Simulation summary

| Compound | Symmetry | System | Theory | Remark | Total (electronic + ionic) dielectric constant | experiment |
|---|---|---|---|---|---|---|
| Ba4BiSb3O10 | P1 | - | DFT (PBEsol) | - | 27.7 | - |
| orthorhombic AgRhGeS4 | Imma, No. 74 | - | DFT (PBEsol) | doubtful | 16.4 | - |
| monoclinic calcium metaplumbate (CaPbO3) | C2/m, No. 12 | - | DFT (r2SCAN) | - | 12.4 | - |
| CdMg3Se4 | Pmm2 | - | SG4 | - | 8.0 | - |
| monoclinic Rb2WO2F4 | C2/m, No. 12 | on the lattice of K2WO2F4 | DFT (r2SCAN) | - | 7.7 | - |
| monoclinic ordered LiZnAs0.5P0.5 | Cm, No. 8 | -1.2% uniaxial strain along [100] | DFT (PBEsol) | doubtful | 21.4 | - |
| orthorhombic magnesium titanate (MgTiO3) | Cmc21, No. 36 | - | DFT (r2SCAN) | doubtful: two programs disagree under PBEsol | 148.7 | MgTiO3 (R-3): static permittivity = 17 (ceramic, at 1 MHz) |
| monoclinic YLuF2Cl4 | C2, No. 5 | - | DFT (r2SCAN) | - | 10.5 | - |
| Mg4As2O | I4/mmm | - | DFT (PBEsol) | - | 30.2 | - |
| trigonal SrCa2Te3 | P-3m1, No. 164 | - | DFT (PBEsol) | - | 12.3 | - |
| orthorhombic magnesium orthosilicate (Mg2SiO4) | Cmc21, No. 36 | +2.4% biaxial strain in the (001) plane, other dimensions held | DFT (PBEsol) | - | 21.8 | unstrained Mg2SiO4 (forsterite, Pnma): static permittivity = 6.3 (commercial microwave dielectric ceramic) |
| rhombohedral ordered Ga0.75Al0.25P0.5As0.5 | R3m, No. 160 | +3% biaxial strain in the (11-20) plane | DFT (r2SCAN) | doubtful | 12.4 | - |
| cubic NaYRuH6 | F-43m, No. 216 | - | N12 | - | 12.4 | - |
| 3R beta-CuCNS | - | - | r²SCAN+D4 | - | 5.4 | - |
| rhombohedral La2SH4 | R-3m, No. 166 | - | DFT (PBEsol) | - | 14.1 | - |
| monoclinic Ba2Y2O5 | C2/m, No. 12 | -3% uniaxial strain along [100] | DFT (r2SCAN) | - | 16.2 | - |
| cubic double perovskite Ba2ScTaO6 | - | - | DFT (r2SCAN) | - | 38.1 | - |
| monoclinic ordered Cs0.5K1.5AuSb | Pm, No. 6 | on the lattice of CsK3Au2As2 | DFT (r2SCAN) | doubtful | 10.6 | - |
| orthorhombic zinc germanium nitride | Pna21, No. 33 | -1% uniaxial strain along [100] | DFT (PBEsol) | - | 10.5 | - |
| cubic gallium niobate (GaNbO4) | F-43m, No. 216 | +1.5% uniaxial strain along [110], other dimensions held | DFT (r2SCAN) | - | 4.2 | - |
| monoclinic HfTiRuPtSb2 | Cc, No. 9 | - | DFT (PBEsol) | doubtful | 26.5 | - |
| tetragonal K2LiScBr6 | I4/m, No. 87 | - | DFT (PBEsol) | - | 13.0 | - |
| Pb2HfO4 | P42/mbc | - | DFT (r2SCAN) | - | 15.9 | - |
| triclinic ordered ZrTa0.5Nb2.5O6 | P1, No. 1 | - | DFT (PBEsol) | doubtful | 15.1 | - |